According to r²SCAN, the (100) surface of PaPt5 in F-43m (ending in Pt over 2 Pt) has a workfunction of 5.38 eV. At the r²SCAN level, the (001) surface of La2MgPd4Al3 in P-4m2 (ending in half a plane of Pd over La) shows a workfunction of 3.15 eV. According to r²SCAN, perovskite-type Rh₃ScB(111) (B-terminated, with ScRh₃ beneath) has a workfunction of 5.00 eV. At the r²SCAN level, SnRhCrO₆(001) in P4₂nm (terminated by a half layer of CrO₂, with SnO₂ beneath) shows a workfunction of 5.60 eV. According to r²SCAN, the (100) surface of Ti6Ga2O in Fm-3m (ending in Ti2Ga2 over Ti4O) has a workfunction of 3.71 eV. At the r²SCAN level, MnNbSi(101̄0) in P6̄2m (Nb-terminated, with Si beneath) shows a workfunction of 3.77 eV. According to r²SCAN, AuPt₄Ca₅(100) in P4/mmm (terminated by 4 Pt (out of Pt₄Au), with 5 Ca beneath) has a workfunction of 4.74 eV. According to r²SCAN, VTi₃C₂(110) in Imma (terminated by a half layer of C, with Ti beneath) has a workfunction of 3.91 eV. At the r²SCAN level, Cr₃Ta₃C(100) in Fd3̄m (Cr₂C₂-terminated, with 2 Cr beneath) shows a workfunction of 4.55 eV. At the r²SCAN level, Ni₂NdAs₂(103) in I4/mmm (Ni-terminated, with As beneath) shows a workfunction of 3.94 eV. According to r²SCAN, the (100) surface of Y5Mg24 in I-43m (ending in 2 Mg over 2 Y) has a workfunction of 3.45 eV. At the r²SCAN level, the (100) surface of Mn3FeB4 in Pm (ending in half a plane of MnB over MnB and MnB) shows a workfunction of 4.54 eV.